Simulation summary

Crystal  Space group  Method  Result
Ba3RhBi  Pm-3m  r2SCAN+rVV10  mean Bader charge on barium atoms 1.10 e; mean Bader charge on rhodium atoms -1.45 e; mean Bader charge on bismuth atoms -1.85 e
P3 Rh5 Sr1  Cmcm  r2SCAN meta-GGA  mean Bader charge on strontium atoms 1.45 e; mean Bader charge on rhodium atoms -0.17 e; mean Bader charge on phosphorus atoms -0.21 e